DFT results

Task: estimate the GGA-PBEsol result for Sc$_{2}$S in P$\bar{3}$m1 (+3.6% axial strain along [1$\bar{1}$00] at fixed cross-section) (remark: without LO-TO splitting).
Answer: maximum zone-center phonon frequency (no LO-TO splitting) 341 1/cm

Q: What does GFN1-xTB (tight binding) give for PtS in P4$_{2}$/mmc (uniaxially strained by -1.5% along [100]) (remark: without LO-TO splitting)?
A: The maximum zone-center phonon frequency (no LO-TO splitting) is 371 1/cm.

Task: estimate the GGA-PBEsol result for NiSi$_{2}$P$_{3}$ in Imm2 (uniaxially strained by +1% along [100]) (remark: without LO-TO splitting).
Answer: maximum zone-center phonon frequency (no LO-TO splitting) 505 1/cm

Task: estimate the PET-OMat-S (machine-learned potential) result for RbMgBi in P4/nmm (remark: without LO-TO splitting).
Answer: maximum zone-center phonon frequency (no LO-TO splitting) 228 1/cm

Q: What does DFT-LDA give for AuBr in Cmme (remark: without LO-TO splitting)?
A: The maximum zone-center phonon frequency (no LO-TO splitting) is 242 1/cm.

Q: What does SevenNet-0+D3(BJ) (machine-learned potential) give for ordered K$_{0.25}$Rb$_{0.75}$SrBi in I4mm (biaxially strained by +3.6% in the (001) plane) (remark: doubtful: it relaxed to a cell whose proportions differ from the given one's by over 8%; without LO-TO splitting)?
A: The maximum zone-center phonon frequency (no LO-TO splitting) is 104 1/cm.

Q: What does optB88-vdW give for LiCdPTe4 in I-4 (remark: without LO-TO splitting)?
A: The maximum zone-center phonon frequency (no LO-TO splitting) is 333 1/cm.

Q: What does GGA-PBEsol give for ScFeGa5 in P4/mmm (remark: without LO-TO splitting)?
A: The maximum zone-center phonon frequency (no LO-TO splitting) is 297 1/cm.

Q: What does GGA-PBEsol give for K$_{2}$TlCl$_{3}$ in Immm (remark: without LO-TO splitting)?
A: The maximum zone-center phonon frequency (no LO-TO splitting) is 142 1/cm.

Task: estimate the SevenNet-0+D3(BJ) (machine-learned potential) result for MgCd2Zn2O5 in R3m (+2% biaxial strain in the (10-10) plane) (remark: without LO-TO splitting).
Answer: maximum zone-center phonon frequency (no LO-TO splitting) 557 1/cm

Task: estimate the HISS result for BaGe$_{2}$ in P$\bar{3}$m1 (cell parameters taken from BaSi$_{2}$) (remark: without LO-TO splitting).
Answer: maximum zone-center phonon frequency (no LO-TO splitting) 267 1/cm

Q: What does GGA-PBEsol give for KAgAsCl$_{6}$ in C2 (remark: without LO-TO splitting)?
A: The maximum zone-center phonon frequency (no LO-TO splitting) is 285 1/cm.